Computed values

| crystal | symmetry | case | theory | remark | computed Eg [eV] |
|---|---|---|---|---|---|
| hexagonal Ga2AlBN4 | P-6m2 | - | PBEsol | - | 1.43 |
| monoclinic C2H6Zn | P21/c | at 1 GPa | LDA | - | 3.97 |
| orthorhombic Mg4PtRh | Cmmm | - | HSE06 | - | 0.00 |
| triclinic C18H12N2Se2 | P-1 | - | HSE06+D3(BJ) | - | 0.00 |
| tetragonal Ag2CuAl | P4/mmm | - | r²SCAN | - | 0.00 |
| rhombohedral Ba2AuP | R3m | - | HSE06 | - | 1.37 |
| trigonal Ti6Sc2N | P-3m1 | - | PBEsol | - | 0.00 |
| tetragonal Mn2FeIr2CoGa2 | P-4m2 | - | LDA | - | 0.00 |
| trigonal AlBN2 | P3m1 | +0.75% biaxial strain in the (0001) plane | GW (G₀W₀@PBE) | - | 5.67 |
| trigonal Sn2NiF6 | P-3 | spins alternating (10-11) planes | HSE06 | - | 4.74 |
| trigonal Ta2Sn3Te10 | P-3m1 | - | HSE06+D3(BJ) | - | 0.00 |
| tetragonal PbSnZnSe3 | I4mm | at 1 GPa | v2-sregTM | - | 0.00 |
| orthorhombic Ti2TaCo | Ama2 | - | r²SCAN | - | 0.00 |
| tetragonal ErLi2Au3 | P4/mmm | - | r²SCAN | not the ground state | 0.00 |
| YSc2AlC | P4/mmm | - | LAK | - | 0.00 |
| triclinic TaNb2MoC4 | P1 | Cm order | r²SCAN | - | 0.00 |